{"compound": "Ti2VN3", "space_group": "I4/mmm", "method": "PBEsol", "density of states within about 0.2 eV of the Fermi energy [states/eV per atom]": 0.546}
{"compound": "Hf4ZrN5", "space_group": "R-3m", "system": "neutral Zr-on-Hf antisite (site 2 of 2), 30-atom cell", "method": "PBEsol", "mean outward NN displacement Δr around the defect [Å]": 0.036, "maximum displacement of a host atom from its unrelaxed position [Å]": 0.038}